{"formula": "BHN(CH3)2* dissociation into N(CH3)2* and BH* on Mo(111)", "xc": "harmonic transition-state theory on r2SCAN+rVV10//rev-vdW-DF2", "remark": "the same calculation in rev-vdW-DF2 missed its lab check on barriers", "log10 of the forward rate constant in s⁻¹ (200 °C)": 5.5, "log10 of the forward rate constant in s⁻¹ (300 °C)": 6.9, "log10 of the forward rate constant in s⁻¹ (400 °C)": 7.8, "log10 of the backward rate constant in s⁻¹ (300 °C, per site at unit coverages)": 4.8}
{"formula": "CH3CH2CH2C(ads) → CH3CH2CHC(ads) + H(ads) on the Rh(111) surface", "xc": "harmonic transition-state theory on optB88-vdW//rev-vdW-DF2", "remark": "the same calculation in rev-vdW-DF2 missed its lab check on barriers", "log10 of the forward rate constant in s⁻¹ (200 °C)": 5.6, "log10 of the forward rate constant in s⁻¹ (300 °C)": 6.9, "log10 of the forward rate constant in s⁻¹ (400 °C)": 7.9, "log10 of the backward rate constant in s⁻¹ (300 °C, per site at unit coverages)": 6.9}
{"formula": "CH2* → CH* + H* on the Al-terminated RuAl(100) surface", "xc": "harmonic transition-state theory on RPBE//rev-vdW-DF2", "log10 of the forward rate constant in s⁻¹ (200 °C)": -2.8, "log10 of the forward rate constant in s⁻¹ (300 °C)": 0.0, "log10 of the forward rate constant in s⁻¹ (400 °C)": 2.0, "log10 of the backward rate constant in s⁻¹ (300 °C, per site at unit coverages)": 3.8}
{"formula": "CH3CH(CH3)CHC(CH3)CH3(ads) → CH3C(CH3)CHC(CH3)CH3(ads) + H(ads) on the Ru(10-15) surface", "xc": "harmonic transition-state theory on optB88-vdW//rev-vdW-DF2", "remark": "the same calculation in rev-vdW-DF2 missed its lab check on barriers", "log10 of the forward rate constant in s⁻¹ (200 °C)": 12.2, "log10 of the forward rate constant in s⁻¹ (300 °C)": 12.5, "log10 of the forward rate constant in s⁻¹ (400 °C)": 12.6, "log10 of the backward rate constant in s⁻¹ (300 °C, per site at unit coverages)": 5.8, "log10 of the reaction probability per collision from the gas (300 °C)": 0.0}
{"formula": "CCH2OH(ads) → CCHOH(ads) + H(ads) on the Ir(111) surface", "xc": "harmonic transition-state theory on r2SCAN+rVV10//rev-vdW-DF2", "remark": "the same calculation in rev-vdW-DF2 missed its lab check on barriers", "log10 of the forward rate constant in s⁻¹ (200 °C)": 8.8, "log10 of the forward rate constant in s⁻¹ (300 °C)": 9.4, "log10 of the forward rate constant in s⁻¹ (400 °C)": 9.8, "log10 of the backward rate constant in s⁻¹ (300 °C, per site at unit coverages)": 5.7}
{"formula": "the reaction AlI4* → AlI3* + I* on Al-terminated Al3Ta(110)", "xc": "harmonic transition-state theory on r2SCAN+rVV10//rev-vdW-DF2", "remark": "the same calculation in rev-vdW-DF2 missed its lab check on barriers; a bond is so stretched that an adsorbate may be little more than its pieces", "log10 of the forward rate constant in s⁻¹ (200 °C)": 11.7, "log10 of the forward rate constant in s⁻¹ (300 °C)": 11.8, "log10 of the forward rate constant in s⁻¹ (400 °C)": 11.9}
{"formula": "bond scission step SiI3N(C(CH3)(NCH3))(CH3)* → SiI2N(C(CH3)(NCH3))(CH3)* + I* on the Si termination of NiSi2(111)", "xc": "harmonic transition-state theory on rev-vdW-DF2", "remark": "this method missed its lab check on barriers; a lower, chelated state may have been missed", "log10 of the forward rate constant in s⁻¹ (200 °C)": 12.4, "log10 of the forward rate constant in s⁻¹ (300 °C)": 12.4, "log10 of the forward rate constant in s⁻¹ (400 °C)": 12.4}
{"formula": "surface step SiH2OC(CH3)(CHC(CH3)(O))* → SiHOC(CH3)(CHC(CH3)(O))* + H* on the Si-terminated CoSi2(111) surface", "xc": "harmonic transition-state theory on rev-vdW-DF2", "remark": "this method missed its lab check on barriers; no saddle, as the path falls straight to the products", "log10 of the forward rate constant in s⁻¹ (200 °C)": 12.5, "log10 of the forward rate constant in s⁻¹ (300 °C)": 12.6, "log10 of the forward rate constant in s⁻¹ (400 °C)": 12.7, "log10 of the backward rate constant in s⁻¹ (300 °C, per site at unit coverages)": 9.3}
{"formula": "surface reaction TiH(NH2)F_ads → TiH(NH2)_ads + F_ads on TiN(100), N/Ti termination", "xc": "harmonic transition-state theory on rev-vdW-DF2", "remark": "this method missed its lab check on barriers", "log10 of the forward rate constant in s⁻¹ (200 °C)": -4.2, "log10 of the forward rate constant in s⁻¹ (300 °C)": -1.3, "log10 of the forward rate constant in s⁻¹ (400 °C)": 0.7, "log10 of the backward rate constant in s⁻¹ (300 °C, per site at unit coverages)": 7.5}
{"formula": "*CH3OH → *CH2OH + *H on C54-TiSi2(111) (Si-terminated)", "xc": "harmonic transition-state theory on optB88-vdW//rev-vdW-DF2", "remark": "the same calculation in rev-vdW-DF2 missed its lab check on barriers", "log10 of the forward rate constant in s⁻¹ (200 °C)": -1.8, "log10 of the forward rate constant in s⁻¹ (300 °C)": 0.7, "log10 of the forward rate constant in s⁻¹ (400 °C)": 2.4, "log10 of the backward rate constant in s⁻¹ (300 °C, per site at unit coverages)": 2.2, "log10 of the reaction probability per collision from the gas (300 °C)": -11.7}
{"formula": "the reaction C2H5* → CH3CH* + H* on Si-terminated TaSi2(10-12)", "xc": "harmonic transition-state theory on r2SCAN+rVV10//rev-vdW-DF2", "remark": "the same calculation in rev-vdW-DF2 missed its lab check on barriers", "log10 of the forward rate constant in s⁻¹ (200 °C)": 5.1, "log10 of the forward rate constant in s⁻¹ (300 °C)": 6.5, "log10 of the forward rate constant in s⁻¹ (400 °C)": 7.5, "log10 of the backward rate constant in s⁻¹ (300 °C, per site at unit coverages)": 7.8}
{"formula": "reaction Al(CH3)ClI(a) → Al(CH3)I(a) + Cl(a) on Al-terminated γ-TiAl(110)", "xc": "harmonic transition-state theory on rev-vdW-DF2", "remark": "this method missed its lab check on barriers", "log10 of the forward rate constant in s⁻¹ (200 °C)": 10.7, "log10 of the forward rate constant in s⁻¹ (300 °C)": 11.1, "log10 of the forward rate constant in s⁻¹ (400 °C)": 11.3, "log10 of the backward rate constant in s⁻¹ (300 °C, per site at unit coverages)": 12.1, "log10 of the reaction probability per collision from the gas (300 °C)": 0.0}
{"formula": "surface reaction CH3C(CH3)NCCH_ads → CH3C(CH2)NCCH_ads + H_ads on CoSi(100), Co/Si termination", "xc": "harmonic transition-state theory on optB88-vdW//rev-vdW-DF2", "remark": "the same calculation in rev-vdW-DF2 missed its lab check on barriers", "log10 of the forward rate constant in s⁻¹ (200 °C)": 7.1, "log10 of the forward rate constant in s⁻¹ (300 °C)": 8.0, "log10 of the forward rate constant in s⁻¹ (400 °C)": 8.6, "log10 of the backward rate constant in s⁻¹ (300 °C, per site at unit coverages)": 7.2, "log10 of the reaction probability per collision from the gas (300 °C)": 0.0}
{"formula": "formation of Al(N(CH3)2)* and acac* from Al(N(CH3)2)(acac)* on the Al/Ni-terminated (110) facet of NiAl", "case": "acac: acetylacetonate", "xc": "harmonic transition-state theory on rev-vdW-DF2", "remark": "this method missed its lab check on barriers", "log10 of the forward rate constant in s⁻¹ (200 °C)": -4.6, "log10 of the forward rate constant in s⁻¹ (300 °C)": -1.2, "log10 of the forward rate constant in s⁻¹ (400 °C)": 1.2, "log10 of the backward rate constant in s⁻¹ (300 °C, per site at unit coverages)": 9.7}
{"formula": "CCC(a) → C2(a) + C(a), RhAl(110), Al/Rh termination", "xc": "harmonic transition-state theory on rev-vdW-DF2", "remark": "this method missed its lab check on barriers", "log10 of the forward rate constant in s⁻¹ (200 °C)": -1.7, "log10 of the forward rate constant in s⁻¹ (300 °C)": 1.0, "log10 of the forward rate constant in s⁻¹ (400 °C)": 2.8, "log10 of the backward rate constant in s⁻¹ (300 °C, per site at unit coverages)": 1.5}
{"formula": "dissociation of SiClI2* into SiI2* and Cl* on Si-terminated hexagonal MoSi2(10-11)", "xc": "harmonic transition-state theory on optB88-vdW//rev-vdW-DF2", "remark": "the same calculation in rev-vdW-DF2 missed its lab check on barriers; the surface itself rearranges", "log10 of the forward rate constant in s⁻¹ (200 °C)": 7.5, "log10 of the forward rate constant in s⁻¹ (300 °C)": 8.5, "log10 of the forward rate constant in s⁻¹ (400 °C)": 9.1, "log10 of the backward rate constant in s⁻¹ (300 °C, per site at unit coverages)": 2.5}
{"formula": "the reaction MoON* → MoN* + O* on Mo/N-terminated β-Mo2N(001)", "xc": "harmonic transition-state theory on RPBE//rev-vdW-DF2", "log10 of the forward rate constant in s⁻¹ (200 °C)": -0.7, "log10 of the forward rate constant in s⁻¹ (300 °C)": 1.7, "log10 of the forward rate constant in s⁻¹ (400 °C)": 3.4, "log10 of the backward rate constant in s⁻¹ (300 °C, per site at unit coverages)": 9.7}
{"formula": "CHCHCHCHC* decomposition to CHCHCHC* and CH* over the Si-terminated (210) facet of TiSi (lattice parameters ordered b < c < a)", "xc": "harmonic transition-state theory on rev-vdW-DF2", "remark": "this method missed its lab check on barriers; the barrier may be too low, as DFT didn't follow the whole path", "log10 of the forward rate constant in s⁻¹ (200 °C)": 1.0, "log10 of the forward rate constant in s⁻¹ (300 °C)": 3.2, "log10 of the forward rate constant in s⁻¹ (400 °C)": 4.7, "log10 of the backward rate constant in s⁻¹ (300 °C, per site at unit coverages)": 2.4}
{"formula": "the reaction SiF4* → SiF3* + F* on Ni-terminated δ-Ni2Si(100) (axes b < a < c)", "xc": "harmonic transition-state theory on optB88-vdW//rev-vdW-DF2", "remark": "the same calculation in rev-vdW-DF2 missed its lab check on barriers", "log10 of the forward rate constant in s⁻¹ (200 °C)": 2.2, "log10 of the forward rate constant in s⁻¹ (300 °C)": 3.9, "log10 of the forward rate constant in s⁻¹ (400 °C)": 5.1, "log10 of the backward rate constant in s⁻¹ (300 °C, per site at unit coverages)": 2.9, "log10 of the reaction probability per collision from the gas (300 °C)": -8.3}
{"formula": "dissociation of Al(N(CH3)2)I* into AlI* and N(CH3)2* on Al/Sc-terminated Al3Sc(111)", "xc": "harmonic transition-state theory on r2SCAN+rVV10//rev-vdW-DF2", "remark": "the same calculation in rev-vdW-DF2 missed its lab check on barriers", "log10 of the forward rate constant in s⁻¹ (200 °C)": 5.7, "log10 of the forward rate constant in s⁻¹ (300 °C)": 7.1, "log10 of the forward rate constant in s⁻¹ (400 °C)": 8.0, "log10 of the backward rate constant in s⁻¹ (300 °C, per site at unit coverages)": 9.4}
{"formula": "reaction Ir(EtCp)* → Ir* + (EtCp)* on Al/Ir-terminated IrAl(110)", "xc": "harmonic transition-state theory on rev-vdW-DF2", "remark": "this method missed its lab check on barriers; the barrier may be too low, as DFT didn't follow the whole path; a much lower path may exist; DFT didn't follow the whole path", "log10 of the forward rate constant in s⁻¹ (200 °C)": -10.5, "log10 of the forward rate constant in s⁻¹ (300 °C)": -6.5, "log10 of the forward rate constant in s⁻¹ (400 °C)": -3.7, "log10 of the backward rate constant in s⁻¹ (300 °C, per site at unit coverages)": 2.9}
{"formula": "surface reaction CH3C(NH)NH2_ads → CH3C(N)NH2_ads + H_ads on CoAl(110), Al/Co termination", "xc": "harmonic transition-state theory on optB88-vdW//rev-vdW-DF2", "remark": "the same calculation in rev-vdW-DF2 missed its lab check on barriers", "log10 of the forward rate constant in s⁻¹ (200 °C)": 9.7, "log10 of the forward rate constant in s⁻¹ (300 °C)": 10.3, "log10 of the forward rate constant in s⁻¹ (400 °C)": 10.8, "log10 of the backward rate constant in s⁻¹ (300 °C, per site at unit coverages)": 0.9, "log10 of the reaction probability per collision from the gas (300 °C)": 0.0}
{"formula": "the reaction SiClOC(CH3)(CHC(CH3)(O))* → SiOC(CH3)(CHC(CH3)(O))* + Cl* on Ru/Si-terminated CsCl-type RuSi(110)", "xc": "harmonic transition-state theory on r2SCAN+rVV10//rev-vdW-DF2", "remark": "the same calculation in rev-vdW-DF2 missed its lab check on barriers", "log10 of the forward rate constant in s⁻¹ (200 °C)": 4.0, "log10 of the forward rate constant in s⁻¹ (300 °C)": 5.8, "log10 of the forward rate constant in s⁻¹ (400 °C)": 7.1, "log10 of the backward rate constant in s⁻¹ (300 °C, per site at unit coverages)": 10.6}
{"formula": "elementary step CH3NH2* → CH2NH2* + H* on the Si-terminated (011) surface of IrSi (axes b < a < c)", "xc": "harmonic transition-state theory on r2SCAN+rVV10//rev-vdW-DF2", "remark": "the same calculation in rev-vdW-DF2 missed its lab check on barriers", "log10 of the forward rate constant in s⁻¹ (200 °C)": -4.2, "log10 of the forward rate constant in s⁻¹ (300 °C)": -1.4, "log10 of the forward rate constant in s⁻¹ (400 °C)": 0.6, "log10 of the backward rate constant in s⁻¹ (300 °C, per site at unit coverages)": 0.9, "log10 of the reaction probability per collision from the gas (300 °C)": -2.9}